Simulation summary

Compound; Symmetry; Method; DOS near E_F (about ±0.4 eV) [states/eV per atom]
ZrPtCoSi2; No. 22; PBEsol; 0.584